Computed values

BeCN2 [I-4m2], (100) surface, 11.8 Å film by DFT (LDA) -> electron affinity 2.37 eV
AgIn8(110) surface [I4/mmm], t_film = 13.9 Å by DFT-PBEsol -> surface energy 0.44 J/m2
As8Se3 [R-3m], Br_Se center (6-fold site), on 1 of 12 sublattice sites by rev-vdW-DF2 -> substitution energy 0.12 eV
YbNiAl(10-10) surface [P-62m], t_film = 11.4 Å by DFT-PBEsol (remark: doubtful) -> density of states within about 0.2 eV of the Fermi level 1.693 states/eV per atom
TeAs2 [P-3m1], V_As[0] center (site 1 of 3), 63-atom supercell by r²SCAN+D3(BJ) -> mean outward shift of the defect site's first shell of neighbours 0.242 Å, largest shift of a host atom 0.243 Å
Ti2NbSi6 [C222], (001) surface, 13.1 Å film by DFT (r2SCAN) -> surface energy 2.07 J/m2
TiNiSi4 [C2/m], V_Ni[0] center, 36-atom supercell by DFT (r2SCAN) -> density of states within about 0.4 eV of the Fermi level 0.341 states/eV per atom
In2Ga2AlAs3Sb2 [Cm] by hybrid DFT (HSE06) (remark: doubtful: it includes the strain energy of another functional's geometry) -> energy of mixing from Ga4AlAs3Sb2 and In4AlAs3Sb2 in the R3m structure 9.764 meV/atom
Au5Cu, (010)-oriented slab, ~8 Å thick ({11-20} of the parent hexagonal lattice), outermost Au replaced by Ag by DFT-PBEsol (remark: doubtful) -> density of states within about 0.2 eV of the Fermi level 0.388 states/eV per atom
Cd7HgS4Se4 [P1], V_Cd[0] center (site 2 of 7), 32-atom supercell by rev-vdW-DF2 -> calculated widest gap near the Fermi level 0.620 eV, calculated gap between filled and empty levels 0.000 eV
Ag2Bi2O2SSe [P4mm], P_S center, on 1 of 4 sublattice sites by HSE06+D3(BJ) (remark: doubtful: it includes the strain energy of another functional's geometry) -> substitution energy 2.26 eV
Cd3SSe2(10-10) surface [P63mc], t_film = 7.3 Å by DFT-PBEsol -> ionization potential 5.70 eV
Ce2Fe12P7 [P-6], Se_P center (site 1 of 3), on 1 of 14 sublattice sites by PET-OMat-S (machine-learned potential) -> substitution energy 1.77 eV
WTiSiC3 [P3m1] by DFT (LDA) -> density of states within about 0.4 eV of the Fermi level 0.392 states/eV per atom
Pt4Cu(100) surface [I4/m], t_film = 9.1 Å by r²SCAN+rVV10 -> density of states within about 0.2 eV of the Fermi level 1.378 states/eV per atom
Ca3PtGa3Sn2(10-10) surface [P-62m], t_film = 12.5 Å by DFT-PBEsol -> density of states within about 0.2 eV of the Fermi level 0.500 states/eV per atom
CaAuIn2(110) surface [Cmcm], t_film = 8.4 Å by HISS+SOC (remark: doubtful: it includes the strain energy of another functional's geometry) -> surface energy 0.94 J/m2
ScOCl [Pmmn], sheet, 1 layer by r²SCAN+rVV10 -> ionization potential 8.71 eV
SrAgO2 [P4/mmm], Au_Ag center, on 1 of 8 sublattice sites by SG4 -> density of states within about 0.4 eV of the Fermi level 0.140 states/eV per atom
PtPd2Te3Se3 [R3] by rVV10 -> bulk modulus 60 GPa
Ag2Cu3 [P42/m], Ag_Cu[0] center (next to 6 Ag and 6 Cu), in the silver-rich limit, using a cell of 30 atoms by vdW-DF2 (remark: doubtful: it includes the strain energy of another functional's geometry) -> formation energy 1.16 eV
BaMgS2 [Pmmn], (001) surface, 9.4 Å film by DFT (r2SCAN) -> electron affinity 1.88 eV
Cs2MgCl4 [I4/mmm], (100) surface, 10.1 Å film by N12-SX -> calculated band gap 5.27 eV
CaNbSi2O7 [C2], V_O[0] center (site 2 of 4), 33-atom cell, μi = μi(pure element) by DFT (r2SCAN) -> formation energy 5.52 eV
Sn2Si2CGe3 [Cmm2], P_C center (next to 4 Sn), with 16.7% phosphorus by DFT-PBEsol -> density of states within about 0.4 eV of the Fermi level 0.098 states/eV per atom
yttrium disilicide(10-11) surface [P6/mmm], t_film = 7.8 Å by PET-MAD-S 1.6 (machine-learned potential) -> surface energy 0.68 J/m2
cobalt monogermanide(100) surface [Pnma], t_film = 8.0 Å by DFT (r2SCAN) (remark: doubtful: the reference from which the result counts may be unsound) -> surface energy 1.92 J/m2
Cd2Si2SbPAs2 [C2] by PET-OMat-S+D3(BJ) (machine-learned potential) -> bulk modulus 64 GPa
CuIn2SbSe2 [F222] by DFT (r2SCAN) -> volume 28.0 Å³/atom
ScMoO2 [R-3m] by hybrid DFT (HSE06) -> density of states within about 0.2 eV of the Fermi level 0.350 states/eV per atom, mean Fermi velocity 6.371 10⁵ m/s
ZrIr4Sn6(001) surface [I-42m], t_film = 4.8 Å by DFT (r2SCAN) -> density of states within about 0.2 eV of the Fermi level 0.604 states/eV per atom
Hf4AlC2Se [P-6m2], neutral Se-on-C antisite, 32-atom cell by DFT (r2SCAN) -> mean outward shift of the defect site's first shell of neighbours 0.211 Å, largest shift of a host atom 0.217 Å